Calculated properties

GaZn2Zr (space group P4/mmm, no. 123)
functional: r2SCAN
absorptive part of the interband relative permittivity at 3 eV: 20
absorptive part of the interband relative permittivity at 5 eV: 13

SnGaSrH (space group P3m1, no. 156)
functional: r2SCAN
ΔE_f: -0.56 eV per atom

CuCoBa2N (space group P4/mmm, no. 123)
functional: r2SCAN
density of states at the Fermi level: 0.46 per eV per atom

Cu2Ru2La3Ge4 (space group Immm, no. 71)
functional: r2SCAN
EFG V_zz (Ru): 7.28 ×10²¹ V/m²
ruthenium electric field gradient (EFG) asymmetry parameter: 0.07
Ru quadrupolar coupling magnitude: 81.0 MHz
highest ν_NQR(Ru): 24.3 MHz
EFG V_zz (Cu): 6.21 ×10²¹ V/m²
copper electric field gradient (EFG) asymmetry parameter: 0.31

CaFeVP4O14 (space group P1, no. 1)
functional: r²SCAN+U
m* of holes at 3° from the a-axis: 8.1 mₑ

BiNb3P6O24 (space group R3, no. 146)
functional: r2SCAN
elastic stiffness constant C15: 1.3 GPa

coldwellite (Ag2Pd3S)
functional: HSE06
calculated E_gap: 0.00 eV
lab value: Ag2Pd3S (phase not stated): band gap 0 eV (a metal, no gap)

W3B (space group Cmcm)
functional: r2SCAN
EFG V_zz (B): 0.39 ×10²¹ V/m²
boron electric field gradient (EFG) asymmetry parameter: 0.41
B quadrupolar coupling magnitude: 0.385 MHz
highest ν_NQR(B): 0.197 MHz

RhFeTiSi (space group F-43m, no. 216)
functional: r²SCAN+SOC
magnetocrystalline anisotropy energy per unit volume: -0.67 MJ/m³
magnetocrystalline anisotropy energy: -0.21 meV per magnetic atom

AcCa2TlTe4 (space group P2/m, no. 10)
functional: r²SCAN+rVV10
m_e* along [101]: 0.30 mₑ
b-axis electron effective mass: 0.31 mₑ
m_e* along [10−1]: 6.1 mₑ

In11Ba (space group I4_1/amd, no. 141)
functional: r2SCAN
Ba 5d projected DOS at the Fermi level (states/eV per Ba atom): 0.46
In 5s projected DOS at the Fermi level (states/eV per In atom): 0.13
In 5p projected DOS at the Fermi level (states/eV per In atom): 0.29

Ba5As2OS (space group Cmc2_1, no. 36)
functional: r²SCAN+SOC
valence-band spin splitting: 0.00 meV
spin-splitting coefficient α_VB: 0.24 eV Å
CB spin splitting: 0.00 meV

Ru3Nb2Ge2 (space group R3m, no. 160)
functional: HSE06
calculated E_gap: 0.70 eV

CuPtRhSc (space group Pmmm, no. 47)
functional: r2SCAN
absorptive part of the interband relative permittivity at 0.5 eV: 46
absorptive part of the interband relative permittivity at 0.75 eV: 22
absorptive part of the interband relative permittivity at 1 eV: 23
absorptive part of the interband relative permittivity at 1.25 eV: 20
absorptive part of the interband relative permittivity at 1.5 eV: 19
absorptive part of the interband relative permittivity at 2 eV: 29

CsN3H8 (space group C222_1, no. 20)
functional: r²SCAN+rVV10
mean Cs Bader volume: 34.1 Å3
mean N Bader volume: 19.3 Å3
mean H Bader volume: 4.5 Å3

AgPd2Ba8 (space group C2/m, no. 12)
functional: r2SCAN
logarithmic derivative of the magnetic moment with respect to volume: 0.88
bulk modulus B: 13.2 GPa

WLi6O6 (space group R-3, no. 148)
functional: r²SCAN shifted to the HSE06 gap
direct absorption edge (α = 1 μm⁻¹): 5.07 eV
calculated E_onset − E_g: 0.10 eV
direct absorption edge (α = 10 μm⁻¹): 5.32 eV
linear absorption coefficient (direct transitions, 589 nm): 0.00 per μm
limiting efficiency of a 0.5-micrometre-thick solar cell based on the direct absorption spectrum: 0.0 %

MgCaSrBaSi2O8 (space group P3m1, no. 156)
functional: r2SCAN
elastic stiffness constant C11: 197 GPa
elastic stiffness constant C12: 71.3 GPa
elastic stiffness constant C13: 52.7 GPa
elastic stiffness constant C33: 270 GPa
elastic stiffness constant C44: 62.9 GPa
elastic stiffness constant C14: -1.1 GPa

In2MgBa2As4 (space group C2/m, no. 12)
functional: r²SCAN+rVV10 shifted to the HSE06 gap
calculated E_onset − E_g: 0.79 eV
direct absorption edge (α = 10 μm⁻¹): 2.06 eV
linear absorption coefficient (direct transitions, 589 nm): 10 per μm
limiting efficiency of a 0.5-micrometre-thick solar cell based on the direct absorption spectrum: 10.2 %

C15H16F3NO4 (space group P-1, no. 2)
functional: HSE06
calculated minimum direct energy gap: 3.45 eV
calculated energy gap including spin-orbit interaction: 3.43 eV

Mo6CaTe6 (space group P-6, no. 174)
functional: r²SCAN+rVV10
incompressibility: 47 GPa

AuMgLaSi2 (space group I-4m2, no. 119)
functional: r2SCAN
absorptive part of the interband relative permittivity at 0.5 eV: 23
absorptive part of the interband relative permittivity at 0.75 eV: 16
absorptive part of the interband relative permittivity at 1 eV: 23
absorptive part of the interband relative permittivity at 1.25 eV: 16
absorptive part of the interband relative permittivity at 1.5 eV: 19
absorptive part of the interband relative permittivity at 2 eV: 17

Ru4CrV3 (space group Pmmm, no. 47)
functional: r2SCAN
ΔE_f: -0.23 eV per atom

SrTlLiCl4 (space group P2_1/m, no. 11)
functional: r²SCAN shifted to the HSE06 gap+SOC
b-axis refractive index at 589 nm: 1.83
refractive index at 589 nm nearly parallel to a*: 1.83
index of refraction at 589 nm for light polarized 6° from the c-axis: 1.88